## LaRhPdSb$_{2}$ (space group P4/nmm)
r²SCAN results
Pugh ratio (K/G): 4.29
sound velocity v$_{T}$ (shear mode): 1.72 km s⁻¹
Debye sound velocity v$_{D}$: 1.95 km s⁻¹
θ$_{Debye}$: 206 K

## NbRuRhPt (space group Pmmm)
r²SCAN results
asymmetry parameter η of the Nb EFG tensor: 0.32
asymmetry parameter η of the Ru EFG tensor: 0.04

## Na3Cr2US6 (space group C2/m)
HSE06 results
calculated VBM–CBM gap: 0.54 eV

## ordered Ba$_{0.25}$Sr$_{0.75}$F$_{2}$ (space group Pm$\bar{3}$m), vanadium at the Sr position, at the allowed chemical potentials that minimize its formation energy
r²SCAN with HSE06 band edges results
formation energy with the Fermi level at midgap: 0.16 eV

## Sr$_{3}$AuAl$_{3}$Ge$_{2}$ (space group P$\bar{6}$2m), 197Au nuclear gamma resonance (NGR) spectrum
r²SCAN results
quadrupole splitting ΔE$_{Q}$ of Au: -0.07 mm/s
electric field gradient V$_{zz}$ at Au: -0.70 ×10²¹ V/m²
asymmetry parameter η of the Au EFG tensor: 0.00

## C15 ScIr2 (space group Fd-3m)
r²SCAN results
electric field gradient V$_{zz}$ at Ir: -22.6 ×10²¹ V/m²
asymmetry parameter η of the Ir EFG tensor: 0.00
Ir NQCC (absolute value): 446 MHz
highest NQR transition frequency for Ir: 223 MHz

## NiMn$_{2}$O$_{6}$ (space group P$\bar{3}$1m)
r²SCAN results
spin-wave stiffness constant D: 1660 meV Å²
magnetic exchange stiffness (A$_{ex}$): 16 pJ/m

## Na$_{3}$Np$_{2}$TcN$_{6}$ (space group C2/m)
r²SCAN results
E$_{hull}$: 72 meV/atom

## Rb$_{2}$HgAcF$_{8}$ (space group P$\bar{1}$)
r²SCAN results
Hg NQCC (absolute value): 137 MHz
highest NQR transition frequency for Hg: 79.1 MHz

## monoclinic WO$_{3}$ (space group P2$_{1}$/c), Nb at the W position, Wyckoff site 4e at 0.47, 0.53, 0.72, growth conditions giving the lowest defect formation energy
r²SCAN with HSE06 band edges results
energy of formation for net charge +2 with the electron chemical potential at the VBM: -0.61 eV
energy of formation for net charge -1 with the electron chemical potential at the VBM: 2.65 eV

## monolayer phosphorene on AuAl2(111)
r²SCAN+rVV10 results
remark: the sheet didn't stay whole
vacuum level change (sheet-covered minus bare surface): 0.199 eV

## Ca$_{2}$Pd$_{5}$Au$_{2}$In (space group P4/mbm)
r²SCAN results
electric field gradient V$_{zz}$ at Au: -30.8 ×10²¹ V/m²
asymmetry parameter η of the Au EFG tensor: 0.46

## TiAs$_{2}$O$_{7}$ (space group C2/c), interstitial Ti, at the allowed chemical potentials that minimize its formation energy
r²SCAN with HSE06 band edges results
remark: further charges may be stable
energy of formation for net charge +2 with the electron chemical potential at the VBM: -2.09 eV

## triclinic CuWO$_{4}$, inner-shell 2p electrons of Cu atoms, reference: copper, in space group 225
r²SCAN results
remark: Divalent Cu's line probably comes out about 2 eV too low, so even the shift's sign may be wrong
core-level binding energy referenced to the VBM: 930.62 eV
XPS chemical shift: -2.08 eV
core-hole screening contribution to the binding energy shift: -1.37 eV

## La3MnAlSe7 (space group No. 173)
r²SCAN+SOC results
orbital moment of Mn for c-axis magnetisation: 0.016 Bohr magnetons
Mn orbital moment for magnetization along the a axis: 0.017 Bohr magnetons

## Ti$_{6}$ON$_{2}$ (space group P$\bar{3}$1m)
r²SCAN results
lowest volume plasmon energy E$_{p}$: 10.39 eV
spectral extent of optical hyperbolicity: 0.00 eV

## Hf2CoNi6 (space group C2/m)
r²SCAN+SOC results
Hf orbital moment for magnetization along [0.35 0 1]: -0.002 Bohr magnetons
Co orbital moment for magnetization along [0.35 0 1]: 0.080 Bohr magnetons
Hf orbital magnetic moment (spin quantization axis along b): -0.014 Bohr magnetons

## α-Al2O3 (space group R-3c), Ge on Al's site
r²SCAN with HSE06 band edges results
(−/2−) thermodynamic transition level below the conduction band edge: 0.18 eV
(2−/3−) thermodynamic transition level below the conduction band edge: 0.11 eV

## β-MgMoO$_{4}$, 300 K
r²SCAN results
four-phonon share of heat-carrying phonon scattering in per cent: 15
coherence contribution to lattice thermal conductivity in percent: 22

## MgZr$_{5}$Ir$_{6}$ (space group Immm)
r²SCAN results
asymmetry parameter η of the Mg EFG tensor: 0.11

## scheelite-type BaWO4 (space group I41/a), Cl on O's site, in the growth that favours it most
r²SCAN with HSE06 band edges results
energy of formation for net charge +1 with the electron chemical potential at the VBM: -2.02 eV
energy of formation for net charge 0 with the electron chemical potential at the VBM: 2.07 eV

## LaPtSn$_{3}$ (space group Cmmm)
r²SCAN results
electric field gradient V$_{zz}$ at Pt: -6.85 ×10²¹ V/m²
asymmetry parameter η of the Pt EFG tensor: 0.34

## CsAlSiO$_{4}$ (space group Pna2$_{1}$), 300 K
r²SCAN results
four-phonon share of heat-carrying phonon scattering in per cent: 7
coherence contribution to lattice thermal conductivity in percent: 23

## Fe$_{2}$Zn (space group Cmcm)
r²SCAN+SOC results
Zn orbital magnetic moment (spin quantization axis along b): -0.002 Bohr magnetons
orbital moment of Zn for c-axis magnetisation: -0.002 Bohr magnetons